First-principles data

Crystal & Symmetry & System & Method & Remark & Result \\
\hline
surface reaction C₂H₂(ads) → 2 CH(ads) on Al/Co-terminated CoAl(110) with 4.4 AlCl per nm² coadsorbed & - & A = 0.91 nm² & harmonic transition-state theory on rev-vdW-DF2 & this method missed its lab check on clean surfaces' barriers; the barrier may be too high, as the path starts above the reactants' lowest state; any barrier to entering the layer is left out & log10 of the reaction probability per collision from the gas (300 °C, if the layer doesn't block it) 0.0 \\
α-Ga2O3 (R-3c) with W on 3.12% of the Ga sites (1.3×10²¹ cm⁻³) & - & periodic array of neutral dopants, at the undoped r2SCAN lattice, site symmetry 3 & r2SCAN meta-GGA & not checked against measurements & mean nearest-neighbor distance of W 2.086 Å; shortest nearest-neighbor distance of W 2.061 Å; longest nearest-neighbor distance of W 2.110 Å; displacement of W from the lattice site 0.05 Å; magnetic moment per dopant 2.93 μB; mean nearest-neighbor distance of the replaced atom in the undoped host 1.999 Å \\
near-surface diffusion of atomic S into the Mo(111) slab & - & S at 1.9 atoms/nm², initial state the most stable surface site, final state the most stable site 2.15–4.3 Å beneath the surface & rev-vdW-DF2 & not checked against measurements; the saddle leads to a state with a displaced host atom & overall barrier (without zero-point energy) 6.61 eV; zero-point correction to the barrier 0.01 eV; rate prefactor (300 °C) 1.9e+12 s⁻¹ \\
a-Al₂O₃ on bixbyite-type In₂O₃(001) & - & Al atom (bonded to 1 F at 1.73 Å and 4 O at 1.80 to 1.96 Å; bonded to the added F; 1.7 Å into the amorphous Al2O3 from the interface) at an O vacancy with added F (charge +1; 1.4 Å into the amorphous Al2O3 from the interface) in a stack & HSE06 hybrid DFT & one small model of the interface & intrinsic-atomic-orbital (IAO) charge of Al (ground state) 1.36 e \\
bare Cu(110) & - & ordered monolayer of the amine C6H7N (R-NH2 → RNH2*, R = phenyl), 3.19 molecules per nm², 2 per cell & BEEF-vdW on rev-vdW-DF2 geometries & not checked against measurements & work function of the uncoated surface 4.66 eV \\
gallium zinc oxide (amorphous, 1 Ga per 5 Zn) & - & H atom (of a hydroxyl; nearest O at 0.970 and 2.14 Å; its O has Zn at 1.98 Å (which has 4 O), Ga at 2.04 Å (5 O)) at interstitial H (charge -1; as a hydroxyl; nearest metals Zn at 2.4 Å, Zn at 2.4 Å, Zn at 2.5 Å, Ga at 2.6 Å and Zn at 2.8 Å) & HSE06 on r2SCAN geometries & such values missed their lab check, which had only other elements; a learned potential made the glass; metals trap two of the electrons, and in HSE06 such forms are almost never as stable as charge +1 & quadrupole coupling C_Q of ²H 0.284 MHz; field-gradient asymmetry η 0.04 \\
beta-Si3N4 & P63/m & Hg on Si's site, charge -3, spin 1/2, about Cs symmetry, nucleus: N with 2 Si at 1.64 Å and 1 Hg at 2.42 Å, 2.42 Å from the atom with the most spin, mean of 2 alike & HSE06 hybrid DFT & this charge is never the stable one & net p spin on the atom (in its PAW sphere) 0.023 electrons \\
the aqueous cleavage of the Si-Si bond of Si(OH)3-SiH2SiH3 (a cluster model of silicon) by HF2⁻ & - & 3 further explicit waters, etchant at 1 mol/L, associative path & ωB97M-V/SMD//B3LYP-D4 & this method missed its lab check & Gibbs energy barrier at 25 °C (largest rise from the reactants or any minimum reached first) 51.3 kJ/mol; log10 of the Eyring rate per bond in s⁻¹ (25 °C, 1 mol/L of etchant) 3.8; log10 of the second-order Eyring rate constant per bond in L mol⁻¹ s⁻¹ (25 °C, dilute limit) 3.8 \\
hydroxylated wurtzite ZnO(0001) (5.6 bridging OH/nm²) & - & surface O atom (bonded to H and Zn, and to Ga of the adsorbate; 0.6 Å above the adsorbate-free surface's top heavy atom) beside the adsorbed product of the step O-H* + Ga(NMe2)3 → O-Ga(NMe2)2* + HNMe2, at a coverage of 0.92/nm² & r2SCAN+rVV10 & the slab has an unscreened polarization field; the product may have lower forms & bond length O-H 0.96 Å; bond length O-Zn 1.99 Å; bond length O-Ga (to the adsorbate) 1.94 Å \\
the reactant complex of the gas-phase protolysis SnCl2 + H2O2 → Sn(OOH)Cl + HCl & - & singlet & ωB97X-D3(BJ) & - & Sn-Cl distance (bond that the reaction breaks) 2.41 Å; Sn-Cl Mayer bond order (bond that the reaction breaks) 0.85; H-O distance (bond that the reaction breaks) 0.99 Å; H-O Mayer bond order (bond that the reaction breaks) 0.93; Sn-O distance (bond that the reaction forms) 2.41 Å; Sn-O Mayer bond order (bond that the reaction forms) 0.30 \\
Mg-Zr co-doped wurtzite GaN with 8.33% Mg and 8.33% Zr on the cation sites & - & (0001) film, in-plane biaxial strain -2%, a single quasi-random Ga₄₀Mg₄Zr₄N₄₈ configuration, best (lowest) unconstrained path found for reversing P in 48 f.u. & DFT (PBEsol) & not checked against measurements & switching barrier 104.9 meV per formula unit \\
gaseous tBu-dad & - & name: 1,4-di-tert-butyl-1,4-diazabutadiene & G0W0@ωB97X-D3(BJ)//ωB97X-D3(BJ) & - & binding energy of occupied level 7 (counted from the highest, with levels of like energy grouped) 13.0 eV; binding energy of occupied level 8 (counted from the highest, with levels of like energy grouped) 13.2 eV; binding energy of occupied level 9 (counted from the highest, with levels of like energy grouped) 13.4 eV; binding energy of occupied level 10 (counted from the highest, with levels of like energy grouped) 14.0 eV; binding energy of occupied level 11 (counted from the highest, with levels of like energy grouped) 14.7 eV; binding energy of occupied level 12 (counted from the highest, with levels of like energy grouped) 15.3 eV \\
TiN & Fm-3m & free-standing 0.63 nm diameter [111] nanowire, 24 atoms per repeat, as Ti12N12, 300 K, current along the wire & r2SCAN meta-GGA & not checked against measurements; magnetic here, unlike the bulk, perhaps spuriously; another spin state competes & ballistic conductance (Fermi level shifted by -0.2 eV) 1.24 G₀; ballistic conductance (Fermi level shifted by -0.1 eV) 1.23 G₀; ballistic conductance (Fermi level shifted by +0.1 eV) 2.06 G₀; ballistic conductance (Fermi level shifted by +0.2 eV) 2.16 G₀ \\
alpha-Al2O3 & R-3c & interstitial Rh, charge +2, spin 1/2, about Ci symmetry, nucleus: Al with 6 O at 1.82 to 1.99 Å, 3.73 Å from the atom with the most spin, mean of 2 alike & r2SCAN on HSE06 geometries & the isotropic part lacks core polarization & isotropic ²⁷Al hyperfine coupling a 7.99 MHz; axial ²⁷Al hyperfine coupling b (A∥ = a + 2b) 1.15 MHz \\
Ar at the Cu(111)/TiN(111) coincidence interface with N-terminated TiN & - & 1 solute per 0.66 nm², 4:3 surface unit cell match, twist angle 30°, TiN strain -2.4% and -2.4% & RPBE & the same calculation in r2SCAN missed its lab check; an idealized interface, with no sites tried inside the TiN & Rice-Wang change in the work of separation per solute atom (negative if embrittling) (solute on the TiN fracture surface) -4.89 eV \\
gas-phase dissociative electron attachment e⁻ + Co(CO)2(NO)(NMe3) → Co(CO)2(NMe3)⁻ + NO & - & - & ωB97M-V//ωB97X-D3(BJ) & not checked against measurements; the double hybrid and the other functionals disagree; spin-contaminated & thermochemical threshold energy at 0 K 1.66 eV \\
InAl3P4 & P-43m & Au on Al's site, an ordered alloy & DD-RSH-CAM & spin-orbit coupling matters here, and is left out; less sure for a partly filled d or f shell & transition level above valence band (+1/0) 0.36 eV; transition level below conduction band (+1/0) 2.19 eV; transition level above valence band (0/-1) 1.00 eV; transition level below conduction band (0/-1) 1.54 eV; transition level above valence band (-1/-2) 1.49 eV; transition level below conduction band (-1/-2) 1.06 eV \\
Si(110), with one H on each top Si atom, then modified (H replaced by F: 2.4 per nm²) & - & recoil ejection of F from the surface, kick along the outward normal to the F atom, which has 1 F-Si bond to the surface and is outermost, 1.25 nm² cell at 0 K & r2SCAN meta-GGA & Bader's method divides the host's own bonds unreliably & mean Bader charge of the Si bonded to it (before the kick) 0.87 e \\
indium gallium oxide (amorphous, 2 In per 1 Ga) & - & Ga atom (bonded to 5 O; 3.18 Å from the defect) at an O vacancy (charge +2; the missing O was bonded to 2 In and 1 Ga; nearest metals In at 2.2 Å, In at 2.2 Å, Ga at 2.9 Å, In at 3.1 Å and Ga at 3.2 Å) & LAK on r2SCAN geometries & such values missed their lab check; a learned potential made the glass & quadrupole coupling C_Q of ⁷¹Ga -9.8 MHz \\
a-Si₂N₂O (1.7 NH₂ nm⁻², 3.4 OH nm⁻², 3.4 NH nm⁻²) & - & etch step (*N)(*O)2SiF + HF(g) + NH3(g) → (*N)(*O)SiF2 + *OH + NH3(g) (HF breaking the Si-O back bond, with NH3 as the proton's relay), reacting Si (pre-reaction bonds Si–F 1.59, Si–O 1.62/1.62, Si–N 1.70 Å), 1.62 Å bond broken, 1.18 nm² slab cell & HSE06-D3(BJ)//r2SCAN+rVV10 & r2SCAN+rVV10 missed its lab check on barriers; a higher saddle may lie on the way; its edge-sharing tetrahedra may be unusually reactive; one patch of a glass that a learned potential made; one site of one small amorphous model; the saddle covers only a later part of the step; the surface is metastable, as it has a lower form & transition-state energy (relative to the separated reactants) -0.85 eV \\
amorphous In-Ga-Zn oxide (In:Ga:Zn = 2:1:3) & - & Zn atom (bonded to 4 O; 3.83 Å from the defect) at interstitial H (charge -1; as H on metal; nearest metals In at 1.9 Å, In at 2.0 Å, In at 3.0 Å, Zn at 3.5 Å and Zn at 3.6 Å) & r2SCAN meta-GGA & not checked against measurements; a learned potential made the glass; usually not the lowest form at this charge; includes a lasting rearrangement of the glass; without the cell's charged background, about 0.2 eV higher per unit of positive charge; with the core hole its sign may differ & initial-state Zn 1s binding-energy shift (relative to its element's mean in the defect-free film) 0.27 eV; initial-state Zn 1s binding-energy shift (relative to the same atom without the defect) 0.12 eV \\
otherwise clean Si₀.₅Ge₀.₅(001)-2×1 with its in-plane lattice constant fixed to that of Si (strain −2.0%) & - & reaction PH* → P* + H* (decomposition of an adsorbed fragment; the group's H moves to a surface Si atom that is two bonds from its site) bridging the two atoms of one dimer (Si and Si), surface supercell of 2.36 nm² & transition-state theory on r2SCAN+rVV10 & this method missed its lab check on barriers; one random arrangement of the alloy & log10 of the rate constant of crossing the barrier in s⁻¹ (400 °C) 7.1; log10 of the rate constant of crossing the barrier in s⁻¹ (600 °C) 8.4; log10 of the rate constant of crossing the barrier in s⁻¹ (800 °C) 9.2; log10 of the rate constant of crossing the barrier in s⁻¹ (1000 °C) 9.8 \\
aqueous Si–N bond cleavage in Si(NH₂)(OH)₂-NH₂ (Si3N4 cluster model) by H2O with the assistance of NH₃ & - & 3 extra explicit H2O, [etchant] = 1 M, associative pathway & LC-ωPBE-D3(BJ)/SMD//B3LYP-D4 & this method missed its lab check; in ωB97M-V/SMD it lies below a neighboring minimum, so is no barrier from that side & Gibbs energy of the second transition state relative to the separated reactants (H transfer, 25 °C) 10.0 kJ/mol \\
Mo(110)/double-layer graphene coincidence interface containing O & - & one solute in every 1.12 nm², 16:22 surface cells coincident, 6.2° twist, graphene lattice strained by -0.1% and -2.6% & r2SCAN+rVV10 & not checked against measurements; an idealized interface, with no sites tried inside the graphene & free-surface segregation energy from an interstitial site in bulk Mo (negative if bound) (solute on the Mo fracture surface) -4.16 eV \\